Computed values

rev-vdW-DF2 gives a 6-atom Fe cluster on bare monoclinic HfO2(-111) (lowest form found, unreacted with the surface) (remark: the same calculation in r2SCAN+rVV10 missed its lab check; rests on an intact structure that is metastable against reacting with the surface) an energy released per atom when isolated adatoms aggregate into the cluster (positive if exothermic) of 1.57 eV and an adatom detachment energy (one atom, final state an isolated adatom) of 1.68 eV.
RPBE predicts that 2-atom Ir nucleus on an Ag(111) substrate (most stable structure located, not reacted with the substrate) (remark: the same calculation in r2SCAN+rVV10 missed its lab check) has an energy released per atom when isolated adatoms aggregate into the cluster (positive if exothermic) of 1.02 eV, an adatom detachment energy (one atom, final state an isolated adatom) of 2.03 eV, a formation energy per atom with respect to bulk metal of 2.92 eV and a per-atom atomization energy of the supported cluster, to free atoms and the bare surface of 3.61 eV.
HSE06+D3(BJ)//r2SCAN+rVV10 gives 2-atom Pd nucleus on H-terminated Si(111) (1 H per top Si) (lowest-energy configuration found, surface reaction allowed) (remark: the same calculation in r2SCAN+rVV10 missed its lab check; it reacts with the surface, and a lower structure may well be missing) an energy released per atom when isolated adatoms aggregate into the cluster (positive if exothermic) of 0.07 eV and a per-atom atomization energy of the supported cluster, to free atoms and the bare surface of 3.11 eV.
r2SCAN+rVV10 predicts that the Sn_5 cluster on Ru(0001) with a 1/4 ML (2×2) O overlayer in hcp hollow sites (most stable structure located, not reacted with the substrate) (remark: this method missed its lab check; the slab's magnetism may be an artefact) has an energy released per atom when isolated adatoms aggregate into the cluster (positive if exothermic) of 0.05 eV, an adatom detachment energy (one atom, final state an isolated adatom) of 0.27 eV, a per-atom atomization energy of the supported cluster, to free atoms and the bare surface of 4.31 eV and a reaction energy for dissociation into adsorbed fragments of 3 and 2 atoms of -0.02 eV.
PBEsol gives a 2-atom Rh cluster on bare β-Si3N4(0001) (lowest form found, unreacted with the surface) (remark: the same calculation in r2SCAN+rVV10 missed its lab check; the surface is metastable, as it has a lower form) an energy released per atom when isolated adatoms aggregate into the cluster (positive if exothermic) of 0.13 eV, an adatom detachment energy (one atom, final state an isolated adatom) of 0.25 eV, a formation energy per atom with respect to bulk metal of 0.67 eV and a per-atom atomization energy of the supported cluster, to free atoms and the bare surface of 6.01 eV.
PBEsol predicts that the Cu6 cluster on a (0001)-oriented α-Al2O3 substrate fluorinated to a surface density of 15.3 bridging F/nm² (most stable structure located, not reacted with the substrate) (remark: the same calculation in r2SCAN+rVV10 missed its lab check) has an energy released per atom when isolated adatoms aggregate into the cluster (positive if exothermic) of 2.14 eV, a formation energy per atom with respect to bulk metal of 1.92 eV, a per-atom atomization energy of the supported cluster, to free atoms and the bare surface of 2.15 eV, a reaction energy for dissociation into adsorbed fragments of 4 and 2 atoms of 3.08 eV and a reaction energy for dissociation into adsorbed fragments of 3 and 3 atoms of 4.19 eV.
r2SCAN+rVV10 predicts that a 5-atom ruthenium nucleus on the graphene surface (most stable structure located, not reacted with the substrate) (remark: this method missed its lab check) has an energy released per atom when isolated adatoms aggregate into the cluster (positive if exothermic) of 2.00 eV, an adatom detachment energy (one atom, final state an isolated adatom) of 3.07 eV, a formation energy per atom with respect to bulk metal of 3.27 eV, a per-atom atomization energy of the supported cluster, to free atoms and the bare surface of 3.40 eV and a reaction energy for dissociation into adsorbed fragments of 3 and 2 atoms of 4.40 eV.
PBEsol predicts that Co_2 adsorbed on F-covered α-cristobalite SiO2(101) (4.9 F/nm²) (most stable structure located, not reacted with the substrate) (remark: the same calculation in r2SCAN+rVV10 missed its lab check; the flat form isn't level) has an energy released per atom when isolated adatoms aggregate into the cluster (positive if exothermic) of 1.82 eV, an adatom detachment energy (one atom, final state an isolated adatom) of 3.63 eV, a formation energy per atom with respect to bulk metal of 3.84 eV and a per-atom atomization energy of the supported cluster, to free atoms and the bare surface of 1.98 eV.
PBEsol predicts that a 6-atom Sn cluster on bare β-Mo2N(001) (lowest form found, unreacted with the surface) (remark: the same calculation in r2SCAN+rVV10 missed its lab check) has an energy released per atom when isolated adatoms aggregate into the cluster (positive if exothermic) of -0.20 eV, an adatom detachment energy (one atom, final state an isolated adatom) of -0.64 eV, a reaction energy for dissociation into adsorbed fragments of 4 and 2 atoms of -0.02 eV and a reaction energy for dissociation into adsorbed fragments of 3 and 3 atoms of -0.18 eV.
r2SCAN+rVV10 gives aluminum cluster (n = 6) on a bare ZrN(100) substrate (most stable structure located, not reacted with the substrate) (remark: this method missed its lab check) an energy released per atom when isolated adatoms aggregate into the cluster (positive if exothermic) of 0.19 eV, an adatom detachment energy (one atom, final state an isolated adatom) of 0.23 eV, a formation energy per atom with respect to bulk metal of -0.02 eV, a per-atom atomization energy of the supported cluster, to free atoms and the bare surface of 3.75 eV, a reaction energy for dissociation into adsorbed fragments of 4 and 2 atoms of -0.19 eV and a reaction energy for dissociation into adsorbed fragments of 3 and 3 atoms of 0.08 eV.
PBEsol predicts that Rh_5 on O-terminated TiN(111), O filling every site of the next N layer (most stable structure located, not reacted with the substrate) (remark: the same calculation in r2SCAN+rVV10 missed its lab check; rests on an intact structure that is metastable against reacting with the surface; an idealized termination) has an energy released per atom when isolated adatoms aggregate into the cluster (positive if exothermic) of 0.91 eV, an adatom detachment energy (one atom, final state an isolated adatom) of 2.21 eV, a formation energy per atom with respect to bulk metal of 2.48 eV, a per-atom atomization energy of the supported cluster, to free atoms and the bare surface of 4.19 eV and a reaction energy for dissociation into adsorbed fragments of 3 and 2 atoms of 3.37 eV.
PBEsol predicts that a 5-atom Au cluster on Al(111) (lowest form found, unreacted with the surface) (remark: the same calculation in r2SCAN+rVV10 missed its lab check; a larger cell may hold a lower, longer shape) has an energy released per atom when isolated adatoms aggregate into the cluster (positive if exothermic) of 0.17 eV, an adatom detachment energy (one atom, final state an isolated adatom) of 0.24 eV, a formation energy per atom with respect to bulk metal of -0.21 eV, a per-atom atomization energy of the supported cluster, to free atoms and the bare surface of 3.94 eV and a reaction energy for dissociation into adsorbed fragments of 3 and 2 atoms of 0.22 eV.
r2SCAN+rVV10 gives aluminum cluster (n = 3) on a bare GaN(10-10) substrate (most stable structure located, not reacted with the substrate) (remark: this method missed its lab check; the program warned about an electronic state) an energy released per atom when isolated adatoms aggregate into the cluster (positive if exothermic) of 0.43 eV, an adatom detachment energy (one atom, final state an isolated adatom) of 0.66 eV, a formation energy per atom with respect to bulk metal of 0.22 eV and a per-atom atomization energy of the supported cluster, to free atoms and the bare surface of 3.52 eV.
PBEsol gives a 6-atom Au cluster on bare wurtzite ZnO(10-10) (lowest form found, unreacted with the surface) (remark: the same calculation in r2SCAN+rVV10 missed its lab check; a larger cell may hold a lower, longer shape) an energy released per atom when isolated adatoms aggregate into the cluster (positive if exothermic) of 1.25 eV, an adatom detachment energy (one atom, final state an isolated adatom) of 1.89 eV, a formation energy per atom with respect to bulk metal of 0.96 eV, a per-atom atomization energy of the supported cluster, to free atoms and the bare surface of 2.78 eV, a reaction energy for dissociation into adsorbed fragments of 4 and 2 atoms of 0.90 eV and a reaction energy for dissociation into adsorbed fragments of 3 and 3 atoms of 2.47 eV.
rev-vdW-DF2 gives a 3-atom iridium nucleus on the surface of monolayer MoSe2 (most stable structure located, not reacted with the substrate) (remark: the same calculation in r2SCAN+rVV10 missed its lab check; rests on an intact structure that is metastable against reacting with the surface) an energy released per atom when isolated adatoms aggregate into the cluster (positive if exothermic) of 1.08 eV and an adatom detachment energy (one atom, final state an isolated adatom) of 2.44 eV.
r2SCAN+rVV10 predicts that Ti_5 on clean distorted-cubic TaN(100) (most stable structure located, not reacted with the substrate) (remark: this method missed its lab check; a larger cell may hold a lower, longer shape; rests on an intact structure that is metastable against reacting with the surface; the slab's magnetism may be an artefact; a soft, vacancy-free slab, unlike the real crystal) has an energy released per atom when isolated adatoms aggregate into the cluster (positive if exothermic) of 0.99 eV, an adatom detachment energy (one atom, final state an isolated adatom) of 1.09 eV, a formation energy per atom with respect to bulk metal of 0.43 eV, a per-atom atomization energy of the supported cluster, to free atoms and the bare surface of 4.45 eV and a reaction energy for dissociation into adsorbed fragments of 3 and 2 atoms of 1.90 eV.
r2SCAN+rVV10 gives Au_5 on clean tetragonal W2N(001) (β-Mo2N structure) (most stable structure located, not reacted with the substrate) (remark: this method missed its lab check; the slab's magnetism may be an artefact; the surface is metastable, as it has a lower form) an energy released per atom when isolated adatoms aggregate into the cluster (positive if exothermic) of 0.03 eV, an adatom detachment energy (one atom, final state an isolated adatom) of 0.31 eV, a formation energy per atom with respect to bulk metal of -0.43 eV, a per-atom atomization energy of the supported cluster, to free atoms and the bare surface of 4.25 eV and a reaction energy for dissociation into adsorbed fragments of 3 and 2 atoms of 1.67 eV.
rev-vdW-DF2 gives a 4-atom W cluster on monolayer h-BN (lowest form found, unreacted with the surface) (remark: the same calculation in r2SCAN+rVV10 missed its lab check; a cluster changed between flat and heaped in this method; the flat form isn't level) an energy released per atom when isolated adatoms aggregate into the cluster (positive if exothermic) of 4.06 eV, an adatom detachment energy (one atom, final state an isolated adatom) of 5.45 eV, a formation energy per atom with respect to bulk metal of 4.32 eV, a per-atom atomization energy of the supported cluster, to free atoms and the bare surface of 4.42 eV and a reaction energy for dissociation into adsorbed fragments of 2 and 2 atoms of 5.76 eV.
RPBE gives 2-atom Ti nucleus on a W(110) substrate (most stable structure located, not reacted with the substrate) (remark: the same calculation in r2SCAN+rVV10 missed its lab check) an energy released per atom when isolated adatoms aggregate into the cluster (positive if exothermic) of 0.10 eV, an adatom detachment energy (one atom, final state an isolated adatom) of 0.20 eV, a formation energy per atom with respect to bulk metal of -0.21 eV and a per-atom atomization energy of the supported cluster, to free atoms and the bare surface of 5.02 eV.
PBEsol predicts that a 2-atom Bi cluster on bare AlN(10-10) (lowest form found, unreacted with the surface) (remark: the same calculation in r2SCAN+rVV10 missed its lab check) has an energy released per atom when isolated adatoms aggregate into the cluster (positive if exothermic) of 0.78 eV, an adatom detachment energy (one atom, final state an isolated adatom) of 1.57 eV and a per-atom atomization energy of the supported cluster, to free atoms and the bare surface of 2.98 eV.
r2SCAN+rVV10 predicts that a 2-atom zinc nucleus on the surface of monolayer WSe2 (most stable structure located, not reacted with the substrate) (remark: this method missed its lab check) has an energy released per atom when isolated adatoms aggregate into the cluster (positive if exothermic) of 0.10 eV, an adatom detachment energy (one atom, final state an isolated adatom) of 0.20 eV, a formation energy per atom with respect to bulk metal of 1.40 eV and a per-atom atomization energy of the supported cluster, to free atoms and the bare surface of 0.28 eV.
rev-vdW-DF2 predicts that Cu_2 adsorbed on 4H-SiC(0001) precovered with 1 ML of H (one atop each topmost Si) (most stable structure located, not reacted with the substrate) (remark: the same calculation in r2SCAN+rVV10 missed its lab check; rests on an intact structure that is metastable against reacting with the surface) has an energy released per atom when isolated adatoms aggregate into the cluster (positive if exothermic) of 0.98 eV, an adatom detachment energy (one atom, final state an isolated adatom) of 1.96 eV, a formation energy per atom with respect to bulk metal of 2.11 eV and a per-atom atomization energy of the supported cluster, to free atoms and the bare surface of 1.48 eV.
r2SCAN+rVV10 predicts that a 2-atom copper nucleus on the surface of monolayer MoTe2 (most stable structure located, not reacted with the substrate) (remark: this method missed its lab check) has an energy released per atom when isolated adatoms aggregate into the cluster (positive if exothermic) of 0.27 eV, an adatom detachment energy (one atom, final state an isolated adatom) of 0.54 eV, a formation energy per atom with respect to bulk metal of 2.11 eV and a per-atom atomization energy of the supported cluster, to free atoms and the bare surface of 2.02 eV.
r2SCAN+rVV10 gives a 4-atom Cu cluster on bare bixbyite In2O3(111) (most stable structure located, not reacted with the substrate) (remark: this method missed its lab check) an energy released per atom when isolated adatoms aggregate into the cluster (positive if exothermic) of 0.16 eV, an adatom detachment energy (one atom, final state an isolated adatom) of 0.32 eV, a formation energy per atom with respect to bulk metal of 1.12 eV and a per-atom atomization energy of the supported cluster, to free atoms and the bare surface of 3.02 eV.